compound; functional; result
Ru (101̄5) grain boundary with substitutional S at the loose site; r²SCAN (VASP, on a learned potential's structure, cutoff ev: 450, mesh ang: 32, semicore: True); "segregation energy per defect -1.31 eV; boundary energy 1.28 J/m²"
Ru (202̄1) GB with S_i (site 1) + O_Ru (loose site); HSE06 (our DFT code, on a learned potential's structure, coarse mesh); "segregation energy per defect -1.55 eV; boundary energy -1.03 J/m²"
Ru grain boundary on (202̄3) with interstitial hole 3 occupied by O; r²SCAN; "segregation energy per defect -1.04 eV; boundary energy 1.22 J/m²; excess volume 0.517 Å; specific resistance 0.98 fΩ m²"
form II of the molybdenum Σ = 19 (116) grain boundary with carbon occupying interstice 1; r²SCAN; "segregation energy per defect -1.50 eV; boundary energy 1.43 J/m²; excess volume 0.303 Å; specific resistance 0.918 fΩ m²"
S-doped Cu Σ11(113) grain boundary with one loose-site substitution per 2-fold cell; r²SCAN (our DFT code, on a learned potential's structure, mesh ang: 32); "segregation energy per defect -0.24 eV; boundary energy 0.18 J/m²"
Σ5(210) grain boundary in molybdenum with sulfur replacing the host atom at the small-volume site; r²SCAN (VASP, on a learned potential's structure, cutoff ev: 450, grain ang: 10.5, mesh ang: 32, relaxed ang: 7.5, semicore: True); "segregation energy per defect -2.68 eV; boundary energy 0.35 J/m²"
a Σ3(112) grain boundary in Mo with O in hole 2, in a 3-fold cell; r²SCAN (VASP, on a learned potential's structure, cutoff ev: 450, grain ang: 14, mesh ang: 32, relaxed ang: 9, semicore: True); "segregation energy per defect -1.48 eV; boundary energy 0.0400 J/m²"
Cu Σ11(113) GB with C segregated to interstitial site 1 in a 3× supercell; r²SCAN (VASP, on a learned potential's structure, cutoff ev: 450, grain ang: 13, mesh ang: 32, relaxed ang: 9); segregation energy per defect -0.8 eV
Ru (101̄4) GB structure 2 with C_i at site 1; PET-MAD (a learned potential); "segregation energy per defect -1.43 eV; excess volume 0.313 Å"
Σ17(530) boundary in molybdenum missing both its loosely packed atom and its tightly packed atom; r²SCAN (our DFT code, on a learned potential's structure, mesh ang: 32); "segregation energy per defect -2.16 eV; boundary energy 3.101 J/m²"
Ru (101̄3) GB with C_i (site 1) + S_Ru (loose site); HSE06 (our DFT code, on a learned potential's structure, coarse mesh); segregation energy per defect -1.18 eV
O-doped Cu Σ11(113) GB (interstitial site 1); r²SCAN (our DFT code, on a learned potential's structure, mesh ang: 32); segregation energy per defect -0.59 eV
Ru (112̄2) GB whose interstitial sites 1 and 3 are occupied by C and O solutes respectively; r²SCAN (our DFT code, on a learned potential's structure, mesh ang: 32); "segregation energy per defect -0.71 eV; boundary energy -0.16 J/m²"
Σ5(310) GB in copper (second configuration) containing interstitial carbon at site 2 and substitutional sulfur at the compressed site; r²SCAN; "segregation energy per defect -0.61 eV; boundary energy 0.3 J/m²; excess volume 1.42 Å; specific resistance 1.180 fΩ m²"